When BeHg3S4 (P-43m, cubic) (at 1 GPa) is calculated with LDA, the electron effective mass is 0.08 m₀.

We ran PBEsol on Fe7Co (I4/mmm) and found that its elastic constant C13 is 154.6 GPa, its elastic constant C33 is 302.7 GPa, its elastic constant C44 is 122.2 GPa, its largest on-site spin moment is 2.400 μB, its νH is 0.290 and its vL (polycrystal) is 6.299 km s⁻¹.

When CaBaTi2O6 (P4mm) (on the lattice of CaPbTi2O6) is calculated with PBEsol, the B0 is 97 GPa.

We ran PBEsol+DMFT on RuAu6Al (P4/mmm, tetragonal) and found that its theoretical band gap is 0.00 eV.